Computed values

tetragonal CuHfSiAs (space group P4/nmm, no. 129) by linear response in r2SCAN → EPC constant λ calculated with r2SCAN 0.19
NaCoAs (space group P4/nmm) by r2SCAN+rVV10 → calculated density 5.06 g/cm³, energy relative to competing phases 22 meV atom⁻¹, energy of cohesion 3.38 eV per atom, density of states at the Fermi level 0.64 per eV per atom
orthorhombic Y2TeS2 (space group Immm, no. 71) by AMSET without the carriers' screening of phonons (r2SCAN's bands fitted to HSE06's, with spin-orbit coupling) → AMSET hole drift mobility at T = 600 K 5 cm²/(V s), p-type PF_max (AMSET, 600 K) 4.9 μW/(cm K²), AMSET-predicted Seebeck coefficient α at nh = 10¹⁹ cm⁻³ and T = 600 K 433 μV/K, maximum p-type thermoelectric figure of merit at 600 K (assumed κL) 0.26, second-best-axis μp at 600 K computed with AMSET 3 cm²/(V s), inverse hole lifetime due to polar phonons in the impurity-free crystal at 600 K 329.6 per ps
trigonal TiDySbO6 (space group P312, no. 149) by r²SCAN → heat of formation -2.85 eV per atom
monoclinic FeCuNa2O4 (space group P2/m, no. 10) by r2SCAN+U (remark: the magnetic order is undecided) → max. atomic moment 3.82 Bohr magnetons, magnetic polarization J 0.00 T, magnitude of the spin polarization at the Fermi level 0.00 %, min(E_non-FM) − EFM -1 meV per magnetic atom
trigonal RaCo2P2O8 (space group P-3, no. 147) by r2SCAN+U → shear modulus of elasticity 21 GPa, tensile modulus 57 GPa
rhombohedral Y4As3 (space group R-3m, no. 166) by optB86b-vdW → magnetic moment 0.00 μB/atom
BaAl2Ti2O8 (space group P-3) by r²SCAN → mean atomic volume 16.4 A^3/atom